Computed values

gas-phase reaction Fe(C6H6)(cod) → Fe(C6H6) + cod, cod: 1,5-cyclooctadiene / a collision-limit estimate on r2SCAN-D4//PBE0-D3(BJ) (remark: not checked against measurements; the functionals disagree widely) / log10 of an upper bound on the high-pressure rate constant in s⁻¹ at 200 °C: -8.3 / log10 of an upper bound on the high-pressure rate constant in s⁻¹ at 300 °C: -3.2 / log10 of an upper bound on the high-pressure rate constant in s⁻¹ at 400 °C: 0.3